Computed values

When Si diffusion along the Σ9 (221)[1-10] symmetric tilt grain boundary in fcc Rh is calculated with r²SCAN (remark: this method missed its lab check), the migration barrier of the pair of substitutional Si and a vacancy on Rh sites (along [1-10]) is 0.72 eV, the migration barrier of the pair of substitutional Si and a vacancy on Rh sites (along [11-4]) is 1.42 eV, the migration barrier of the Si interstitial or interstitialcy (along [1-10]) is 0.84 eV and the migration barrier of the Si interstitial or interstitialcy (along [11-4]) is 2.78 eV.